DFT results

- Rb₂LiBiCl₆ [P4/mmm]: DFT (PBE) enthalpy of formation -1.7 eV/atom
- ordered Sn₀.₅Ge₀.₅O [I4mm]: vdW-DF-C09 enthalpy of formation -1.3 eV/atom
- LaYPt₄Sn₄ [P4mm]: DFT (PBE) enthalpy of formation -0.7 eV/atom
- RhCo [P3m1]: DFT (PBE) (remark: doubtful: it includes the strain energy of another functional's geometry) enthalpy of formation 0.1 eV/atom
- BaCaHfSnO₆ [F4̄3m]: LAK (remark: doubtful: it includes the strain energy of another functional's geometry) enthalpy of formation -3.1 eV/atom
- Rb3Cr5O9 [P31m]: PBE+U enthalpy of formation -1.7 eV/atom
- In₂CdSnO₄ [P4mm]: rVV10 enthalpy of formation -1.1 eV/atom
- AuGaSeTe [P4/mmm]: DFT (PBE) enthalpy of formation -0.2 eV/atom